DFT results

compound; space group; system; method; result
Ir-Rh-Cu compound IrRh₃Cu₃; P6₃/m, No. 176; (0001) surface plane, 4.3 Å slab; optB88-vdW; density of states within about 0.2 eV of the Fermi level 1.377 states/eV per atom
Tl₂HgSiSe₄; I4̄2m, No. 121; neutral Va(Si), 32-atom supercell, referenced to the pure elements; r²SCAN; formation energy 3.59 eV